Q: What does DFT-PBEsol give for the (111) face of TaNi6Ga (space group P4/mmm) (NSP calculation)?
A: The surface energy per unit area is 2.67 J/m2.

Task: estimate the DFT-r2SCAN result for the (114) face of VBe4 (space group I4/mmm).
Answer: surface energy per unit area 2.46 J/m2

Task: estimate the DFT-r2SCAN result for the (100) face of Tl2PbZrSe4 (space group C2/c).
Answer: surface energy per unit area 0.19 J/m2

Q: What does DFT-r2SCAN give for the (210) surface of PbGe7 (space group P-43m)?
A: The surface energy per unit area is 0.84 J/m2.

Task: estimate the DFT-r2SCAN result for the (211) face of LiSr4B3N6 (space group Im-3m).
Answer: surface energy per unit area 0.95 J/m2

Task: estimate the DFT-r2SCAN result for the (100) face of Gd3Pd6Al2 (space group Im-3m).
Answer: surface energy per unit area 1.40 J/m2

Task: estimate the DFT-r2SCAN result for the (11-20) face of VFe3Si2 (space group P-3m1).
Answer: surface energy per unit area 2.13 J/m2

Q: What does DFT-r2SCAN give for the (301) surface of YMg8Cu4 (space group I4/mmm)?
A: The surface energy per unit area is 1.06 J/m2.

Q: What does DFT-r2SCAN give for the (10-1) face of SrCaYRuO6 (space group Pc)?
A: The surface energy per unit area is 1.34 J/m2.

Task: estimate the DFT-r2SCAN result for the (01-15) face of Fe4CoIn2 (space group R-3m).
Answer: surface energy per unit area 1.45 J/m2

Task: estimate the r²SCAN+rVV10 result for the (001) face of Sb5Se (space group Imm2).
Answer: surface energy per unit area 0.39 J/m2

Task: estimate the DFT-r2SCAN result for the (10-11) surface of Cd3Zn12VSe16 (space group R3m).
Answer: surface energy per unit area 0.38 J/m2

Q: What does DFT-r2SCAN give for the (11-20) surface of Er3Pd2CuIn3 (space group P-62m)?
A: The surface energy per unit area is 1.38 J/m2.

Task: estimate the r²SCAN+rVV10 result for the (103) surface of AgCd2AlTe4 (space group I-4).
Answer: surface energy per unit area 0.48 J/m2

Task: estimate the DFT-r2SCAN result for the (0001) face of BaSb2O6 (space group P-31m).
Answer: surface energy per unit area 0.84 J/m2

Task: estimate the DFT-r2SCAN result for the (101) face of Tb2Ir2Sn (space group C2/c).
Answer: surface energy per unit area 1.22 J/m2